DFT results

Q: What does DFT (r2SCAN) give for tetragonal ordered ScIn0.5Al0.5 (space group P4/mmm, no. 123)?
A: The per-atom electron population of the occupied Sc(3d) states is 1.9, the barycentre of the filled part of the Sc 3d band referenced to the Fermi energy is -1.55 eV, the per-atom electron population of the occupied In(5s) states is 1.1, the barycentre of the filled part of the In 5s band referenced to the Fermi energy is -5.98 eV, the per-atom electron population of the occupied In(5p) states is 2.4 and the barycentre of the filled part of the In 5p band referenced to the Fermi energy is -2.67 eV.